We ran r2SCAN+D3(BJ) on YRu2Cd3 in P6/mmm (at 5 GPa) and found that its density of states within about 0.2 eV of the Fermi level is 0.895 states/eV per atom.
When Ca2 Ni2 O5 in P4/mmm, tetragonal (+1.2% (110) biaxial strain) is calculated with SG4, the density of states within about 0.2 eV of the Fermi level is 0.628 states/eV per atom, the energy relative to the unstrained cell is 2.334 meV/atom and the mean in-plane stress, positive in tension is 3.159 GPa.
We ran GGA-PBEsol on cubic perovskite BaNbO3 in Pm-3m, cubic (+1% (111) biaxial strain) and found that its density of states within about 0.2 eV of the Fermi level is 0.250 states/eV per atom, its energy relative to the unstrained cell is 2.396 meV/atom and its mean in-plane stress, positive in tension is 2.976 GPa.
We ran r2SCAN+rVV10 on Ba2 O6 Sc1 Sr1 in Fm-3m, cubic (P = 8 GPa) and found that its density of states within about 0.2 eV of the Fermi level is 1.330 states/eV per atom.
When Fe1 Ir2 Mo1 in Pmmm, orthorhombic (lattice parameters set to CrFeIr2 values) is calculated with rSCAN, the density of states within about 0.2 eV of the Fermi level is 0.618 states/eV per atom, the mean Fermi velocity is 4.797 10⁵ m/s, the spin polarisation near the Fermi level is -31.64 % and the largest spin moment on one atom is 2.919 μB.
When Au1 Ga3 Zr2 in R-3m, rhombohedral is calculated with GGA-PBEsol, the density of states within about 0.2 eV of the Fermi level is 0.510 states/eV per atom.
We ran r²SCAN on Al1 Sr2 Zn3 in P-6m2, hexagonal and found that its density of states within about 0.2 eV of the Fermi level is 0.605 states/eV per atom.
We ran HSE on Ca3 O1 Zn1 in Pm-3m, cubic (under biaxial strain of +2% in the (110) plane, other dimensions fixed) and found that its density of states within about 0.2 eV of the Fermi level is 0.438 states/eV per atom, its energy relative to the unstrained cell is 6.030 meV/atom and its mean in-plane stress, positive in tension is 2.105 GPa.